1. interstitial Si near the interface of Si4O5N2 on Si(001), 4.4 Å into the amorphous Si4O5N2 from interface 1, bonded to 1 N + 1 O at charge +2, bonded to 1 H + 1 N + 1 O + 1 Si at charge 0, Fermi level at the VBM of Si, against Si: HSE06 (remark: one site in one model; the defect moves or rebonds away from this site; not checked against measurements) defect formation energy in charge state 0 1.30 eV